First-principles data

HfO2 in Pca21, No. 29, C replacing O neighboring N replacing O (C_O–N_O), charge 0, spin 1/2, on the O site with 4 Hf at a mean 2.18 Å and the O site with 4 Hf at a mean 2.18 Å, about C1 symmetry, nucleus: Hf with 6 O at 2.02 to 2.22 Å and 1 N at 2.41 Å, 3.62 Å from the atom with the most spin / HSE (remark: the electron may be partly the host's own; the isotropic part lacks core polarization) / ¹⁷⁷Hf HFC principal value Aii (lowest in magnitude): 31.5 MHz / hafnium-177 hyperfine interaction tensor eigenvalue with the middle absolute value: 32.7 MHz / ¹⁷⁷Hf A-tensor eigenvalue of largest magnitude: 38.2 MHz